DFT results

## amorphous oxide with a metal composition of In:Ga:Zn = 2:1:2, O atom (bonded to 1 In, 2 Ga and 1 Zn; 2.57 Å from the defect) at an O vacancy with one H 3.5 Å away (charge -1; as H on metal; the missing O was bonded to 2 In and 1 Zn; the metals nearest to the vacant site are In at 1.6 Å, Zn at 1.7 Å, Zn at 1.8 Å, In at 3.6 Å and Zn at 4.0 Å)
DFT (r2SCAN) results
remark: not checked against measurements; a learned potential made the glass; metals trap two of the electrons, and in HSE06 such forms are almost never as stable as charge +1; without the cell's charged background, about 0.2 eV higher per unit of positive charge; with the core hole its sign may differ
O 1s XPS binding energy shift (initial-state approximation) referenced to the mean of all O sites in the defect-free film: 0.70 eV
initial-state O 1s core-level binding energy shift relative to the same atom in the defect-free structure: 0.15 eV

## monoclinic ZrO2 (space group P21/c), Si on Zr's site next to Ti on Zr's site, charge +1, spin 1/2, about C1 symmetry, nucleus: Zr with 7 O at 2.02 to 2.46 Å, 2.12 Å from the atom with the most spin
r²SCAN on HSE06 geometries results
remark: a lower, rearranged state exists
quadrupole interaction constant eQV_zz/h for zirconium-91: 37.5 MHz
local spin population from Voronoi analysis: -0.014 electrons

## bare W(110) surface, C atom (bonded to 2 H, C and Al, and to W of the surface; C-C 1.52 Å, C-Al 2.16 Å, C-surface W 2.44 Å) of intact adsorbed AlEt3, surface concentration Γ = 0.88 nm⁻²
r²SCAN ΔSCF on r²SCAN+rVV10 geometries results
remark: its lab check passed, but had no case like this; at best metastable, as a reacted form is lower
C 1s BE (vs. EF, one-point calibration to experiment): 284.18 eV

## otherwise H-terminated Ge(001)-(2×1), reaction GeH3Cl(g) → GeH3* + Cl* (dissociative adsorption) at the two atoms of one dimer (bare Ge and bare Ge), 2.56 nm² slab cell
r²SCAN+rVV10 results
ZPE correction to the activation barrier, relative to the adsorbed state: -0.02 eV
zero-point vibrational contribution to the energy of the activated complex, relative to the separated reactants: 0.01 eV
zero-point correction to E_ads before reaction: 0.03 eV
zero-point vibrational energy (ZPVE) correction to the reaction energy of the product relative to the separated reactants: 0.01 eV

## substitutional chlorine impurity (Cl_O) in amorphous InGaZnO4 prepared by melt quenching at 270 K/ps
HISS results
remark: a learned potential made the glass; not checked against measurements
standard deviation over sites of the Fermi level, counted upwards from the conduction band minimum, at which the ion takes two electrons and parts into a neutral O vacancy and a distant ion (charge +1): 0.39 eV

## interfacial Mg in coherently matched Ir(111)/Ru(0001), area per solute 0.77 nm², surface cell ratio 1:1, relative rotation 0°, residual Ru strain 0.5% / 0.5%
DFT (PBEsol) results
remark: not checked against measurements; an idealized interface, with no sites tried inside the Ru
segregation energy at the most stable site, relative to a substitutional site in bulk Ir (negative = favorable segregation): 0.02 eV

## (101) surface of α-cristobalite SiO2 with a single-silanol density of 4.9 nm⁻², surface O atom (bonded to Si, and to Sb of the adsorbate; 0.4 Å below the adsorbate-free surface's top heavy atom) beside the adsorbed product of the step O-Sb(OEt)2* + Te(SiMe3)2 → O-Sb(OEt)(Te(SiMe3))* + SiMe3(OEt) (earlier: Sb(OEt)3 binds at O-H and loses OEt as EtOH), surface concentration Γ = 0.61 nm⁻²
r²SCAN+rVV10 results
remark: the product may have lower forms
O-Si bond distance: 1.60 Å
O–Sb bond length to the adsorbate: 1.95 Å

## C-type yttrium oxide, vanadium substitutional on Y, charge -1, spin 3/2, on the Y site with 6 O at a mean 2.28 Å, about S6 symmetry, nucleus: O with 3 Y at 2.22 to 2.28 Å and 1 V at 2.27 Å, 2.27 Å from the atom with the most spin, mean of 6 alike
DD-PBE0 on HSE06 geometries results
isotropic ¹⁷O hyperfine constant A_iso: 1.20 MHz
uniaxial hyperfine constant b of the oxygen-17 nucleus (A∥ = a + 2b): 0.67 MHz
nuclear quadrupole coupling constant of ¹⁷O: -1.74 MHz
local spin population from Voronoi analysis: 0.033 electrons

## β-Si3N4(0001), bare and reconstructed, one impact of a neutral 5 eV O atom, normal incidence, impact line 1.78 Å from a N atom 0.8 Å below the top and 0.46 Å from a Si atom 1.9 Å below the top, slab at 0 K
r²SCAN molecular dynamics results
remark: one trajectory, not a mean
max. O depth relative to the highest host atom (positive below, negative above): 0.61 Å
projectile–N d_min over the whole run: 1.37 Å
projectile–Si d_min over the whole run: 1.33 Å

## TiC (titanium carbide) (space group Fm-3m), Ge interstitial defect
RPBE on r²SCAN geometries results
remark: not checked against measurements; it pushes an atom of C off its site
E_sol(Ge) vs. bulk Ge: 5.90 eV

## HfO2, recoiling O atom, monoclinic baddeleyite structure, axes a < b < c, β = 99°, bonded to 3 Hf, 192-atom cell at 0 K, kicked about 3° off [001], 69° from pointing at a bonded neighbour, on a line that passes 1.0 Å from the O atom 2.6 Å ahead, one trajectory after a recoil of 24.8 eV
RPBE on r²SCAN geometries results
remark: not checked against measurements
E_stored (relaxed defect configuration): 4.96 eV

## reaction Al(CH3CH(CH2)CH3)(hfac)* → Al(CH3CH(CH2)CH3)* + hfac* on Al/Cu-terminated θ-CuAl2(101), hfac: hexafluoroacetylacetonate
harmonic transition-state theory on optB88-vdW//rev-vdW-DF2 results
remark: the same calculation in rev-vdW-DF2 missed its lab check on barriers; the saddle has no imaginary mode on a rigid slab
log10 of the rate constant of the forward reaction in s⁻¹ at 200 °C: -1.1
log10 of the rate constant of the forward reaction in s⁻¹ at 300 °C: 1.5
log10 of the rate constant of the forward reaction in s⁻¹ at 400 °C: 3.3